First-principles data

Q: What does HSEsol give for a neutral Te vacancy (site 2 of 2) in Zr2Te (space group C2/m) (36-atom cell)?
A: The density of states within about 0.4 eV of the Fermi level is 0.527 states/eV per atom.

Q: What does PBEsol give for scandium at the titanium position (6-fold site) in NiTi2 (space group Fd-3m) (1 in 16)?
A: The density of states within about 0.4 eV of the Fermi level is 1.400 states/eV per atom.

Task: estimate the r²SCAN+D3(BJ) result for a neutral hydrogen interstitial defect in As3Sn3Y10 (space group P-62m) (32-atom cell).
Answer: density of states within about 0.4 eV of the Fermi level 0.631 states/eV per atom

Task: estimate the r2SCAN result for lanthanum at the barium position in AgAu3Ba2Ga4 (space group C222) (1 in 6).
Answer: density of states within about 0.4 eV of the Fermi level 0.510 states/eV per atom

Q: What does vdW-DF2 give for BaAuSn (space group Cmcm)?
A: The density of states within about 0.4 eV of the Fermi level is 0.799 states/eV per atom.

Task: estimate the r2SCAN result for ruthenium at the iron position (site 1 of 3) in Fe3PdTi4 (space group P4/mmm) (1 in 12) (remark: doubtful).
Answer: density of states within about 0.4 eV of the Fermi level 0.726 states/eV per atom, spin polarisation near the Fermi level -3.17 %, net spin moment of the cell 5.14 μB and largest spin moment on one atom 2.013 μB

Task: estimate the PBEsol result for a neutral oxygen interstitial defect in Al2Y3Zn (space group P4/mmm) (24-atom cell).
Answer: density of states within about 0.4 eV of the Fermi level 0.522 states/eV per atom

Q: What does r²SCAN+D3(BJ)-ATM give for cadmium at the gold position in Au2Sn3 (space group R-3c) (1 in 12)?
A: The density of states within about 0.4 eV of the Fermi level is 0.409 states/eV per atom.